Within MACE-MPA-0 (machine-learned potential), an O-on-N substitution (O(N)) (site 3 of 4) in ordered MgGe0.5Si0.5N2 (#7) (1 in 16) is found to have a substitutional energy of -2.36 eV.